Calculated properties

[LDA] orthorhombic TaWSi4 (Cmmm): density of electronic states g(E) within roughly 0.2 eV on either side of the Fermi level = 0.235 states/eV per atom
[PBEsol] tetragonal BaNbPO2 (P4/mmm): density of electronic states g(E) within roughly 0.2 eV on either side of the Fermi level = 0.264 states/eV per atom, Hill-averaged shear modulus G_H = 72.49 GPa, Young's modulus E in the Hill approximation = 184.0 GPa, C11 = 259.2 GPa, C12 = 129.0 GPa, C13 = 46.03 GPa